Simulation summary

Li6RbSbO6 in R-3m, #166; r²SCAN; V_zz(O) 8.06 ×10²¹ V/m²; EFG asymmetry parameter η at the O site 0.12; abs(C_Q) for O 4.99 MHz; highest O NQR frequency 1.49 MHz
CuPd9Sc2 in P4/mmm, #123; r²SCAN; dip position in the reflection spectrum 670 nm; reflectance R(λ_dip) 47 %
Ni9LaSr2 in R-3m, #166; r²SCAN; electron occupation of the 5d subshell per lanthanum atom 2.5; mean energy of the filled lanthanum 5d states measured from the Fermi level -2.93 eV; electron occupation of the 4f subshell per lanthanum atom 0.3; mean energy of the filled lanthanum 4f states measured from the Fermi level -1.89 eV; electron occupation of the 3d subshell per nickel atom 8.9; mean energy of the filled nickel 3d states measured from the Fermi level -1.74 eV
Cs2TlMoCl6 in Fm-3m; r2SCAN+U+rVV10 shifted to the HSE06 gap; n_∞ 1.90; ε_inf 3.61; refractive index at 589 nm 1.98; Abbe value 15; direct absorption onset at α = 1 μm⁻¹ 3.71 eV; calculated onset energy in excess of the band gap E_g 0.03 eV